Calculated properties

r2SCAN shifted to the HSE06 gap run on Sn2(PO4)Cl (Ama2) finished: optical absorption edge at 1 μm⁻¹ (direct transitions only) = 3.79 eV, computed E_onset − Eg = 0.28 eV, optical absorption edge at 10 μm⁻¹ (direct transitions only) = 4.15 eV, optical absorption coefficient for vertical transitions at a wavelength of 589 nm = 0.00 per μm, ideal PCE at 0.5 μm absorber thickness (direct transitions only) = 0.4 %
r2SCAN+U shifted to the HSE06 gap run on Sr2Fe(BO3)2 (C2/m) finished: optical absorption edge at 1 μm⁻¹ (direct transitions only) = 5.17 eV, computed E_onset − Eg = 1.48 eV, optical absorption edge at 10 μm⁻¹ (direct transitions only) = 6.02 eV, optical absorption coefficient for vertical transitions at a wavelength of 589 nm = 0.00 per μm, ideal PCE at 0.5 μm absorber thickness (direct transitions only) = 0.0 %
r2SCAN+rVV10 shifted to the HSE06 gap run on KPbAcO3 (P2_1/m, #11) finished: optical absorption edge at 1 μm⁻¹ (direct transitions only) = 3.35 eV, computed E_onset − Eg = 0.22 eV, optical absorption edge at 10 μm⁻¹ (direct transitions only) = 4.37 eV, optical absorption coefficient for vertical transitions at a wavelength of 589 nm = 0.00 per μm, ideal PCE at 0.5 μm absorber thickness (direct transitions only) = 1.7 %
r2SCAN+U shifted to the HSE06 gap run on FrRa2Ni2F9 (R3m, #160) finished: optical absorption edge at 1 μm⁻¹ (direct transitions only) = 6.41 eV, computed E_onset − Eg = 0.12 eV, optical absorption edge at 10 μm⁻¹ (direct transitions only) = 6.71 eV, optical absorption coefficient for vertical transitions at a wavelength of 589 nm = 0.00 per μm, ideal PCE at 0.5 μm absorber thickness (direct transitions only) = 0.0 %
r2SCAN+rVV10 shifted to the HSE06 gap run on InIrCl6 (C2, #5) finished: optical absorption edge at 1 μm⁻¹ (direct transitions only) = 3.96 eV, computed E_onset − Eg = 0.26 eV, optical absorption edge at 10 μm⁻¹ (direct transitions only) = 4.10 eV, optical absorption coefficient for vertical transitions at a wavelength of 589 nm = 0.00 per μm, ideal PCE at 0.5 μm absorber thickness (direct transitions only) = 0.1 %
r2SCAN+rVV10 shifted to the HSE06 gap run on C3H6N6O (P2_1/c, #14) finished: optical absorption edge at 1 μm⁻¹ (direct transitions only) = 4.45 eV, computed E_onset − Eg = 0.10 eV, optical absorption edge at 10 μm⁻¹ (direct transitions only) = 4.86 eV, optical absorption coefficient for vertical transitions at a wavelength of 589 nm = 0.00 per μm, ideal PCE at 0.5 μm absorber thickness (direct transitions only) = 0.0 %
r2SCAN shifted to the HSE06 gap run on Sr3(BO3)P (P6_3/mmc, #194) finished: optical absorption edge at 1 μm⁻¹ (direct transitions only) = 3.37 eV, computed E_onset − Eg = 0.45 eV, optical absorption edge at 10 μm⁻¹ (direct transitions only) = 3.48 eV, optical absorption coefficient for vertical transitions at a wavelength of 589 nm = 0.00 per μm, ideal PCE at 0.5 μm absorber thickness (direct transitions only) = 1.8 %
r2SCAN+rVV10 shifted to the HSE06 gap run on CsCd5Cl11 (C2/m, #12) finished: optical absorption edge at 1 μm⁻¹ (direct transitions only) = 4.90 eV, computed E_onset − Eg = 0.45 eV, optical absorption edge at 10 μm⁻¹ (direct transitions only) = 5.59 eV, optical absorption coefficient for vertical transitions at a wavelength of 589 nm = 0.00 per μm, ideal PCE at 0.5 μm absorber thickness (direct transitions only) = 0.0 %